First-principles data

PET-OMat-S (machine-learned potential) predicts that trigonal C₈Si₇W (#156) has an elastic stiffness constant C44 of 108.6 GPa, a VRH Poisson's ratio of 0.226, a polycrystalline P-wave velocity of 9.353 km/s, a polycrystalline transverse sound velocity of 5.564 km/s and a Debye characteristic temperature from elastic data of 830.0 K.

SevenNet-0 (machine-learned potential) predicts that rhombohedral CaGdPTe (#160) has an elastic stiffness constant C44 of 32.18 GPa, a VRH Poisson's ratio of 0.271, a polycrystalline P-wave velocity of 4.160 km/s, a polycrystalline transverse sound velocity of 2.332 km/s and a Debye characteristic temperature from elastic data of 254.4 K.

MACE-MPA-0+D3(BJ) (machine-learned potential) predicts that rhombohedral CsO₃RbSn₂ (#166) has an elastic stiffness constant C44 of 9.41 GPa, a VRH Poisson's ratio of 0.192, a polycrystalline P-wave velocity of 3.023 km/s, a polycrystalline transverse sound velocity of 1.867 km/s and a Debye characteristic temperature from elastic data of 206.3 K.

MACE-MPA-0 (machine-learned potential) gives tetragonal AgAuSc (#107) an elastic stiffness constant C44 of 55.12 GPa and a VRH Poisson's ratio of 0.307.

r²SCAN predicts that tetragonal HgMgP₄Pb₂ (#82) has an elastic stiffness constant C44 of 35.38 GPa, a VRH Poisson's ratio of 0.301, a polycrystalline P-wave velocity of 3.892 km/s, a polycrystalline transverse sound velocity of 2.077 km/s and a Debye characteristic temperature from elastic data of 231.2 K.

PET-OMat-S (machine-learned potential) gives tetragonal AgGa₂MnTe₄ (#121) an elastic stiffness constant C44 of 20.95 GPa, a VRH Poisson's ratio of 0.356, a polycrystalline P-wave velocity of 3.068 km/s, a polycrystalline transverse sound velocity of 1.451 km/s and a Debye characteristic temperature from elastic data of 153.4 K.

MACE-MPA-0 (machine-learned potential) gives SrZnGe2O6 (R-3) an elastic stiffness constant C44 of 24.99 GPa, a VRH Poisson's ratio of 0.307, a polycrystalline P-wave velocity of 5.943 km/s, a polycrystalline transverse sound velocity of 3.134 km/s and a Debye characteristic temperature from elastic data of 436.2 K.

PBEsol gives rhombohedral AlAsGa₄N₆ (#146) (remark: doubtful: the cell is unstable against strain in DFT) an elastic stiffness constant C44 of 67.24 GPa, a VRH Poisson's ratio of 0.362, a polycrystalline P-wave velocity of 6.610 km/s, a polycrystalline transverse sound velocity of 3.070 km/s and a Debye characteristic temperature from elastic data of 452.6 K.

PET-OMat-S (machine-learned potential) predicts that trigonal AuCuPd₂Sn₄ (#164) has an elastic stiffness constant C44 of 37.34 GPa, a VRH Poisson's ratio of 0.398, a polycrystalline P-wave velocity of 3.460 km/s, a polycrystalline transverse sound velocity of 1.425 km/s and a Debye characteristic temperature from elastic data of 173.9 K.

PET-OMat-S (machine-learned potential) gives tetragonal CdGeS₂ (#123) an elastic stiffness constant C44 of 27.06 GPa, a VRH Poisson's ratio of 0.276, a polycrystalline P-wave velocity of 4.756 km/s, a polycrystalline transverse sound velocity of 2.644 km/s and a Debye characteristic temperature from elastic data of 320.3 K.

MACE-MPA-0 (machine-learned potential) gives tetragonal Au₃Co (#139) (remark: not the ground state) an elastic stiffness constant C44 of 45.67 GPa, a VRH Poisson's ratio of 0.401, a polycrystalline P-wave velocity of 3.376 km/s, a polycrystalline transverse sound velocity of 1.375 km/s and a Debye characteristic temperature from elastic data of 182.1 K.

EAM (force field) predicts that rhombohedral Ni₃Pd₂Pt (#166) has an elastic stiffness constant C44 of 41.90 GPa, a VRH Poisson's ratio of 0.377, a polycrystalline P-wave velocity of 4.473 km/s, a polycrystalline transverse sound velocity of 1.985 km/s and a Debye characteristic temperature from elastic data of 285.2 K.